## gaseous Ru(C2H4)(CO)2, name: dicarbonyl(ethylene)ruthenium
r2SCAN-D4//ωB97X-D3(BJ) results
relative electronic energy of the triplet (singlet = 0): 0.48 eV